Calculated properties

[Bi(NH2OH)(H2O)7]³⁺ complex in water, dodecahedral, singlet, ligand bound by 1 O on N, protonated at amine N; ligand, in any protonation state: hydroxylamine by ωB97M-V/SMD//B3LYP-D4 with no outer waters -> intrinsic atomic orbital charge on Bi 1.82 e, intrinsic atomic orbital charge on the NH2OH ligand 0.24 e, mean intrinsic atomic orbital charge per water ligand 0.13 e, intrinsic atomic orbital charge on the most positive H 0.436 e
[BiF(OH)(H2O)3]+ in water, distorted square-pyramidal environment, total spin 0 by ωB97M-V/SMD//B3LYP-D4 with no outer waters -> intrinsic atomic orbital charge on Bi 1.84 e, intrinsic atomic orbital charge on the F ligand -0.70 e, mean intrinsic atomic orbital charge per water ligand 0.13 e, intrinsic atomic orbital charge on the hydroxide ligand -0.54 e, intrinsic atomic orbital charge on the most positive H 0.437 e
[Bi(NO3)(H2O)7]2+ cation in aqueous media, square antiprismatic, singlet, ligand bound by 1 O; ligand, in any protonation state: nitrate by ωB97M-V/SMD//B3LYP-D4 with no outer waters -> intrinsic atomic orbital charge on Bi 1.85 e, intrinsic atomic orbital charge on the NO3 ligand -0.79 e, mean intrinsic atomic orbital charge per water ligand 0.13 e, intrinsic atomic orbital charge on the most positive H 0.436 e
aqueous [Bi(HO2)(OH)(H2O)3]⁺, roughly square pyramidal, singlet, ligand bound by 1 O, protonated at O; ligand, in any protonation state: peroxide by ωB97M-V/SMD//B3LYP-D4 with no outer waters -> intrinsic atomic orbital charge on Bi 1.78 e, intrinsic atomic orbital charge on the HO2 ligand -0.62 e, intrinsic atomic orbital charge on the hydroxide ligand -0.54 e, mean intrinsic atomic orbital charge per water ligand 0.13 e, intrinsic atomic orbital charge on the most positive H 0.434 e